Formula; Symmetry; Case; Method; Remark; Result
NiZnAl4; I41/amd; -; SevenNet-0 (machine-learned potential); -; "C44 28.44 GPa; Poisson's ratio (Hill) 0.367; longitudinal wave velocity of the polycrystalline aggregate 5.510 km/s; transverse acoustic velocity vT in polycrystalline form 2.527 km/s; Debye temperature (elastic) 331.9 K"
CuS2Y; #10; -; HISS; -; calculated Eg (direct) 2.895 eV
PPt3Y; #99; -; PBEsol+SOC; doubtful: it includes the strain energy of another functional's geometry; enthalpy of formation -1.0 eV atom⁻¹
CrGaS3; #36; -; PBEsol+DMFT; -; "largest paramagnetic-state d-shell local moment at long times 3.120 Bohr magnetons; largest instantaneous d-electron local moment 3.325 Bohr magnetons"
AlGa3N4; #221; -; PET-OMAD-S (machine-learned potential); -; volume 9 Å3/atom
TiMo7; P4/mmm; -; HSE06 hybrid DFT; -; volume 15 Å3/atom
Al4PbSSb4; #160; in the CdAl4Sb4S lattice; HSE06 hybrid DFT; -; calculated E_gap 1.1 eV
AlF6Li2; #164; -; HSE06 hybrid DFT; without LO-TO splitting; ω_max(Γ) 626 cm⁻¹
InBr2Cl; C2; -; SevenNet-l3i5+D3(BJ) (machine-learned potential); -; "highest Γ-point phonon frequency of the simulation cell 231.7 cm⁻¹; enthalpy of mixing ΔH_mix from the C2/m end members InCl3 and InBr3 2.080 meV/atom"
CuIr2Sc3; #65; -; DFT (PBEsol); -; "longitudinal wave velocity of the polycrystalline aggregate 4.837 km/s; transverse acoustic velocity vT in polycrystalline form 2.497 km/s; Debye temperature (elastic) 328.1 K"
O6Pd2Ti; #162; in the ZrPd2O6 lattice; PBE0; -; calculated E_gap 2.8 eV
Hg2Ge2Bi3As; C2; -; DFT (PBEsol); -; electronic density of states near the Fermi level (within about 0.2 eV) 0.163 states/eV per atom